[r²SCAN] VHfP (#62): shear modulus = 122 GPa, E = 303 GPa
[r²SCAN] BeNi6Nb (#221): K0 = 219 GPa
[r²SCAN] Sn3Hf6C4 (#160): formation energy from the elements = -0.81 eV per atom
[r²SCAN] Mn6Ni16Si7 (Fm-3m): formation energy from the elements = -0.52 eV per atom